First-principles data

Crystal	Space group	Case	Functional	Remark	Result
diamond-cubic Ge	Fd-3m	Cd on Ge's site, at the measured lattice, charge -1, spin 1/2, about Cs symmetry, nucleus: Ge with 4 Ge at 2.45 Å, 3.93 Å from the atom with the most spin, mean of 2 alike	HSE06 hybrid DFT	probably depends on the cell's size; sensitive to the k-mesh	net spin within the atom's Voronoi cell 0.033 electrons; spin-up minus spin-down s occupation in the atom's PAW sphere 0.002 electrons; p-orbital spin population in the atom's PAW sphere 0.020 electrons; Nd↑ − Nd↓ in the atom's PAW sphere 0.001 electrons
3C-SiC	F-43m, No. 216	carbon-on-silicon antisite complexed with a carbon-on-silicon antisite (CSi–CSi), 3C polytype, charge +1, spin 1/2, about Cs symmetry, nucleus: Si with 4 C at 1.88 to 1.92 Å, 4.3 Å from the atom with the most spin	DD-PBE0 on HSE06 geometries	-	net spin within the atom's Voronoi cell 0.011 electrons
baddeleyite (ZrO2)	-	chlorine substituting for oxygen complexed with hafnium substituting for zirconium (ClO–HfZr), charge 0, spin 1/2, on the O site with 3 Zr at a mean 2.09 Å, about C1 symmetry, nucleus: Zr with 7 O at 2.06 to 2.29 Å, 3.12 Å from the atom with the most spin	r2SCAN on HSE06 geometries	-	net spin within the atom's Voronoi cell 0.172 electrons
ordered Hf0.5Zr0.5O2	Pc, No. 7	nitrogen substituting for oxygen complexed with scandium substituting for hafnium (NO–ScHf), polar orthorhombic phase, Hf and Zr in alternate (001) planes, charge +1, spin 1/2, on the O site with 2 Hf and 1 Zr at a mean 2.11 Å, about C1 symmetry, nucleus: Hf with 7 O at 2.08 to 2.29 Å, 3.1 Å from the atom with the most spin	HSE06 hybrid DFT	-	net spin within the atom's Voronoi cell 0.009 electrons; spin-up minus spin-down s occupation in the atom's PAW sphere 0.001 electrons; p-orbital spin population in the atom's PAW sphere 0.001 electrons; Nd↑ − Nd↓ in the atom's PAW sphere 0.007 electrons
monoclinic HfO2	P2_1/c, No. 14	silicon substituting for hafnium complexed with yttrium substituting for hafnium (SiHf–YHf), charge 0, spin 1/2, about C1 symmetry, nucleus: Hf with 7 O at 2.01 to 2.27 Å, 2.12 Å from the atom with the most spin	PBEsol on HSE06 geometries	a lower, rearranged state exists	net spin within the atom's Voronoi cell -0.010 electrons
c-Si	-	platinum on a lattice site complexed with sulfur on a lattice site (PtSi–SSi), charge 0, spin 1, about C3v symmetry, nucleus: Pt with 3 Si at 2.32 to 2.33 Å and 1 S at 2.42 Å, part of the defect and with the most spin	DD-PBE0 on HSE06 geometries	the ground state is unsure; sensitive to the k-mesh	net spin within the atom's Voronoi cell 0.443 electrons
sapphire (Al2O3)	-	carbon substituting for aluminum complexed with zinc substituting for aluminum (CAl–ZnAl), charge -1, spin 1/2, about C1 symmetry, nucleus: Al with 6 O at 1.75 to 2.12 Å, 3.09 Å from the atom with the most spin	DD-PBE0 on HSE06 geometries	-	net spin within the atom's Voronoi cell 0.007 electrons
α-quartz SiO2	P3_221, No. 154	zirconium substituting for silicon complexed with zirconium substituting for silicon (ZrSi–ZrSi), charge -1, spin 1/2, about C1 symmetry, nucleus: Zr with 4 O at 1.93 to 1.97 Å, part of the defect, 3.06 Å from the atom with the most spin	PBEsol on HSE06 geometries	a lower, rearranged state exists	net spin within the atom's Voronoi cell 0.252 electrons
zinc-blende InP	F-43m	P on In's site, charge +1, spin 1/2, about C3v symmetry, nucleus: P with 4 P at 2.28 to 2.61 Å, part of the defect, 2.61 Å from the atom with the most spin	HSE06 hybrid DFT	its structure isn't quite that of the measured centre	net spin within the atom's Voronoi cell 0.154 electrons; spin-up minus spin-down s occupation in the atom's PAW sphere 0.104 electrons; p-orbital spin population in the atom's PAW sphere 0.037 electrons; Nd↑ − Nd↓ in the atom's PAW sphere 0.001 electrons
bixbyite Y2O3	-	hydrogen interstitial complexed with the hydrogen interstitial (H_i–H_i), charge +1, spin 1/2, about C1 symmetry, nucleus: Y with 6 O at 2.28 to 2.30 Å and 1 H at 2.44 Å, 2.44 Å from the atom with the most spin	PBEsol on HSE06 geometries	this charge is never the stable one	net spin within the atom's Voronoi cell 0.001 electrons
zinc-blende Si0.5Ge0.5	-	tantalum substituting for silicon (TaSi), an ordered alloy, charge 0, spin 1/2, about D2d symmetry, nucleus: Si with 4 Ge at 2.39 to 2.41 Å, 3.97 Å from the atom with the most spin, mean of 8 alike	r2SCAN on HSE06 geometries	-	net spin within the atom's Voronoi cell 0.015 electrons
zinc-blende GaP	-	zinc substituting for gallium complexed with a phosphorus vacancy defect (ZnGa–VP), charge +1, spin 1/2, about C3v symmetry, nucleus: P with 4 Ga at 2.36 Å, 5.79 Å from the atom with the most spin, mean of 6 alike	r2SCAN on HSE06 geometries	this charge is never the stable one	net spin within the atom's Voronoi cell 0.005 electrons